Simulation summary

- Co4NiPd3Si4 (cobalt nickel palladium silicide) in I-42m, on the lattice of Pt4NiPd3Si4: PBEsol near-Fermi-level density of states (DOS, window half-width ≈ 0.4 eV) 0.980 states/eV per atom, spin polarization P close to the Fermi level -55.15 %, largest local magnetic moment (spin contribution) 0.708 Bohr magnetons
- ordered ZrI0.5Cl0.5Br2 in Pm: vdW-DF-cx near-Fermi-level density of states (DOS, window half-width ≈ 0.4 eV) 0.587 states/eV per atom, max. Γ phonon freq. (computed cell) 306.4 cm^-1